compound; symmetry; functional; remark; energy of mixing from Ti3Fe and Ti3Co in the Immm structure [meV/atom]
Ti6FeCo; C2/m; vdW-DF; doubtful: it includes the strain energy of another functional's geometry; 2.830
Ti12FeCo3; C2/m; optPBE-vdW; doubtful: it includes the strain energy of another functional's geometry; 2.130